Computed values

| formula | space group | system | functional | remark | result |
|---|---|---|---|---|---|
| Sr4Au3Bi | I4/mmm | - | hybrid DFT (HSE06) | - | electronic density of states near the Fermi level (within about 0.4 eV) 0.446 states/eV per atom |
| Sc₅Pt₄Zn | P4/mmm, No. 123 | - | DFT (r2SCAN) | - | average volume per atom 18 Å³/atom |
| VMo₄Ge₃ | I4/mcm, No. 140 | - | DFT (r2SCAN) | - | ΔE_f -0.2 eV/atom |
| SnZnO2 | Pm | (010) surface, 8.5 Å film | DFT-PBEsol | - | electron affinity 3.3 eV |
| famatinite (Cu₃SbS₄) | - | iodine replacing sulfur, 1 in every 16 substituted | DFT-PBEsol | - | electronic density of states near the Fermi level (within about 0.4 eV) 0.376 states/eV per atom |
| Y₃RhAgPdGa₃ | P-6, No. 174 | - | hybrid DFT (HSE06) | - | ΔE_f -0.8 eV/atom |
| Sb₂Te₅ | - | neutral antimony antisite on the tellurium site (4-fold site) in a sheet, calculated in a cell of 35 atoms | DFT-PBEsol | - | IP 5.0 eV |
| La₂AgP₂O | C2/m, No. 12 | - | DFT-PBEsol | - | ΔE_f -1.7 eV/atom |
| La₁₃Zn₂ | P-1, No. 2 | gold replacing zinc, 1 in every 4 substituted | DFT (r2SCAN) | - | electronic density of states near the Fermi level (within about 0.4 eV) 1.319 states/eV per atom |
| In₂Al₂N₃As | Pm, No. 6 | neutral aluminum vacancy defect (site 3 of 4), calculated in a cell of 32 atoms | DFT (r2SCAN) | - | average outward displacement of the defect's nearest neighbors 0.115 Å; largest host-atom relaxation distance 0.764 Å |
| Nb₂WAlC₂ | P6₃mc, No. 186 | - | DFT (r2SCAN) | - | a 3.080 Å; c 19.02 Å |
| Cd₃S₂Te | P6₃mc, No. 186 | (10-10) slab, film 7.4 angstroms in thickness | DFT-PBEsol | - | calculated lowest direct bandgap 0.897 eV |
| CoRuP2 | P21/m | neutral P-on-Ru antisite, 32-atom cell | DFT (r2SCAN) | - | largest host-atom relaxation distance 0.281 Å |
| HfTi₂GeO₈ | Cm, No. 8 | indium replacing titanium (5-fold site), 1 in every 6 substituted | vdW-DF-C09 | - | total spin magnetic moment of the cell 1 μB; maximum site-projected spin moment 0.788 μB |
| Y₄BiTe₃ | Cmmm, No. 65 | - | LAK | - | electronic density of states near the Fermi level (within about 0.4 eV) 0.499 states/eV per atom |
| Mg₅ZnIn₂ | C2/m, No. 12 | - | DFT (LDA) | - | electronic density of states near the Fermi level (within about 0.4 eV) 0.383 states/eV per atom |
| Cu₃AgN₄C₄O₄ | P-1, No. 2 | - | TM | - | conduction-band effective mass 0.74 m₀ |
| AsP₅ | Cm, No. 8 | two-dimensional structure, N = 2 layers | DFT (LDA) | doubtful | electron affinity 4.6 eV |
| La₄YLuO₉ | Cm, No. 8 | neutral lanthanum vacancy defect (site 3 of 4), supercell size: 30 atoms, reference: pure elements | hybrid DFT (HSE06) | - | defect formation energy 13.2 eV |
| Ga₆PSb₅ | Pmm2, No. 25 | neutral interstitial antimony, supercell size: 24 atoms, reference: pure elements | DFT-PBEsol | doubtful | defect formation energy 2.7 eV |
| Ga3BNAs3 | Cm | - | DFT (r2SCAN) | - | a 12.04 Å; b 3.684 Å; c 6.427 Å; density 5.414 g/cm³; ⟨d_NN⟩ 2.041 Å; lattice angle β of the conventional cell 99.30 deg |
| tetragonal SiS2 | I-42d | Pb substituting for Si, 25% Pb | DFT-PBEsol | - | calculated gap between the highest occupied and lowest unoccupied levels 1.228 eV |
| La₂InSi₂ | P4/mbm, No. 127 | germanium replacing silicon, 1 in every 12 substituted | DFT (r2SCAN) | - | electronic density of states near the Fermi level (within about 0.4 eV) 0.438 states/eV per atom |
| Mo₅S₇SeTe₂ | Cm, No. 8 | - | SOGGA | - | calculated lowest direct bandgap 1.250 eV |